Calculated properties

rev-vdW-DF2 gives TaCp(CO)3 adsorbed on Al-terminated Al3Ta(110) a shortest adsorbate-to-substrate Ta–Al bond distance of 2.75 Å, a shortest bond between an Ta atom of the adsorbate and an Ta atom of the surface of 3.43 Å, a shortest adsorbate-to-substrate C–Al bond distance of 2.20 Å, a shortest adsorbate-to-substrate C–Ta bond distance of 2.11 Å, a shortest adsorbate-to-substrate O–Al bond distance of 1.91 Å and a longest Ta-C bond length in the adsorbate of 2.46 Å.